{"compound": "InGa5Se5S", "space_group": "Cm", "method": "HSE06+D3", "computed smallest direct gap [eV]": 1.857}
{"compound": "CaLa2Ag6", "space_group": "P6/mmm", "method": "DFT (PBEsol)", "D(E) averaged from about 0.4 eV below to about 0.4 eV above EF [states/eV per atom]": 0.699}
{"compound": "Cs2NbCl4I2", "space_group": "I4/mmm", "method": "PBEsol+DMFT", "computed band gap [eV]": 0.00}
{"compound": "Y8Ge5Te", "space_group": "I-4", "system": "neutral Te self-interstitial (Te(i)), simulation box of 28 atoms", "method": "r2SCAN+SOC", "D(E) averaged from about 0.4 eV below to about 0.4 eV above EF [states/eV per atom]": 0.592}
{"compound": "Y3AgIn5", "space_group": "P31m", "method": "vdW-DF", "D(E) averaged from about 0.4 eV below to about 0.4 eV above EF [states/eV per atom]": 0.461}
{"compound": "Zr3Ta2C5", "space_group": "C2/m", "system": "(100) surface plane, d_slab = 18.7 Å", "method": "r2SCAN+SOC", "remark": "doubtful: it includes the strain energy of another functional's geometry", "surface energy σ [J/m²]": 4.23}
{"compound": "Rb2Li2ThO4", "space_group": "C2/m", "system": "Ta substitutional on Th (TaTh), 16.7% Ta-doped", "method": "DFT (PBEsol)", "computed widest gap in the density of states around EF [eV]": 3.529, "computed gap between the highest occupied and lowest unoccupied levels [eV]": 0.000}
{"compound": "Zr2PdGe2", "space_group": "C2/m", "system": "neutral Ge vacancy (VGe) (next to 1 Ge, 3 Pd and 5 Zr), simulation box of 30 atoms", "method": "r2SCAN meta-GGA", "average outward relaxation of the first-neighbor shell around the defect [Å]": -0.106, "maximum host-atom displacement Δr_max [Å]": 0.362}
{"compound": "Ta2VRu5", "space_group": "Pbam", "system": "neutral vanadium vacancy (Vac(V)), simulation box of 32 atoms", "method": "r2SCAN meta-GGA", "average outward relaxation of the first-neighbor shell around the defect [Å]": -0.032, "maximum host-atom displacement Δr_max [Å]": 0.086}
{"compound": "CaYAgS3", "space_group": "C2/m", "system": "Cl substituting for S (next to 4 Ag and 2 Y), 1 in 18", "method": "SOGGA", "computed widest gap in the density of states around EF [eV]": 0.741, "computed gap between the highest occupied and lowest unoccupied levels [eV]": 0.000}
{"compound": "Ta4FeZn", "space_group": "P4/mcc", "method": "PET-OMat-S (machine-learned potential)", "C44 [GPa]": 70.46, "Poisson's ratio νH in the Hill approximation": 0.346, "polycrystalline P-wave velocity [km s⁻¹]": 4.274, "polycrystalline transverse sound velocity [km s⁻¹]": 2.075, "Debye temperature derived from elastic moduli [K]": 273.5}
{"compound": "YbAu2", "space_group": "I4/mmm", "system": "(110) surface, 10.3 Å film", "method": "HSE06 hybrid DFT", "remark": "doubtful", "D(E) averaged from about 0.2 eV below to about 0.2 eV above EF [states/eV per atom]": 0.294}
{"compound": "Au8Sn", "space_group": "I4/mmm", "method": "HSE12", "remark": "doubtful", "D(E) averaged from about 0.2 eV below to about 0.2 eV above EF [states/eV per atom]": 0.219}
{"compound": "BaRu2Ge2", "space_group": "Fddd", "system": "(100) surface plane, d_slab = 9.5 Å", "method": "r2SCAN+SOC", "computed band gap [eV]": 0.00}
{"compound": "V2Al3", "space_group": "P4/m", "method": "HSE06 hybrid DFT", "remark": "doubtful: it includes the strain energy of another functional's geometry", "formation energy from the elements [eV per atom]": -0.29}
{"compound": "Ga2BAs2Sb", "space_group": "Imm2", "method": "r2SCAN meta-GGA", "volume per atom [Å3/atom]": 21.1}
{"compound": "Ba3Zn4Ge2", "space_group": "C2/m", "system": "(110) surface plane, d_slab = 16.5 Å", "method": "r2SCAN+SOC", "remark": "doubtful: it includes the strain energy of another functional's geometry", "surface energy σ [J/m²]": 0.79}
{"compound": "W4B3", "space_group": "C2/m", "system": "(110) surface, 11.8 Å film", "method": "r2SCAN+SOC", "electron work function [eV]": 3.99}
{"compound": "Cu4GaGe", "space_group": "C2/m", "method": "MS0", "D(E) averaged from about 0.4 eV below to about 0.4 eV above EF [states/eV per atom]": 0.221}
{"compound": "Ni2AuSn2", "space_group": "P3m1", "system": "(11-20) surface, 8.5 Å film", "method": "HSE06 hybrid DFT", "D(E) averaged from about 0.2 eV below to about 0.2 eV above EF [states/eV per atom]": 0.427}
{"compound": "MgTi2Rh3", "space_group": "P4/mmm", "system": "neutral Rh vacancy (VRh) (next to 4 Mg, 6 Rh and 4 Ti), simulation box of 24 atoms", "method": "SG4", "D(E) averaged from about 0.4 eV below to about 0.4 eV above EF [states/eV per atom]": 0.792}
{"compound": "Cs3CoH6", "space_group": "Fm-3m", "system": "(110) surface, 9.3 Å film", "method": "DFT (PBEsol)", "CBM depth below vacuum [eV]": 1.65}
{"compound": "Y4Rh3Pd", "space_group": "P4/mmm", "system": "neutral Pd vacancy (VPd), simulation box of 32 atoms", "method": "MS-B86bl", "D(E) averaged from about 0.4 eV below to about 0.4 eV above EF [states/eV per atom]": 0.517}
{"compound": "CoNi3Cu2", "space_group": "P4mm", "method": "EAM (force field)", "C44 [GPa]": 108.8, "Poisson's ratio νH in the Hill approximation": 0.294, "polycrystalline P-wave velocity [km s⁻¹]": 5.380, "polycrystalline transverse sound velocity [km s⁻¹]": 2.904, "Debye temperature derived from elastic moduli [K]": 430.9}
{"compound": "Sn4Ge4Se7S5", "space_group": "P1", "method": "r2SCAN+rVV10", "remark": "doubtful: the cell and its end members may not have kept one structure", "SnGeSe3–SnGeS3 mixing energy (P21/c endmembers as reference) [meV atom⁻¹]": 8.328}
{"compound": "InGa3Se4", "space_group": "P2/m", "system": "sheet, 2L", "method": "PBEsol+D3(BJ)", "CBM effective mass [m_0]": 0.14}
{"compound": "sodium lithium carbonate (NaLiCO3)", "space_group": "P6_3/mmc", "method": "r2SCAN meta-GGA", "CBM effective mass [m_0]": 0.73}
{"compound": "rubidium silicofluoride (Rb2SiF6)", "space_group": "Fm-3m", "system": "(110) surface plane, d_slab = 5.9 Å", "method": "DFT (PBEsol)", "CBM depth below vacuum [eV]": 1.35}
{"compound": "Nb6CP2", "space_group": "C2/m", "method": "SevenNet-l3i5 (machine-learned potential)", "bulk modulus B0 [GPa]": 167}
{"compound": "Ag2Cu2Al3", "space_group": "R3m", "system": "neutral Cu vacancy (VCu) (next to 6 Al and 6 Cu), 28-atom cell, chemical potentials of the pure elements", "method": "r2SCAN meta-GGA", "E_f [eV]": 0.89}
{"compound": "LaRhGa5", "space_group": "P4/mmm", "system": "neutral La vacancy (VLa), 28-atom cell, chemical potentials of the pure elements", "method": "DFT (PBEsol)", "E_f [eV]": 3.53}
{"compound": "CaCoSb2", "space_group": "P4/nmm", "system": "Au substituting for Co, 1 in 8", "method": "TASK", "spin polarization ratio near the Fermi energy [%]": -17.95, "largest atomic spin magnetic moment [μB]": 1.365}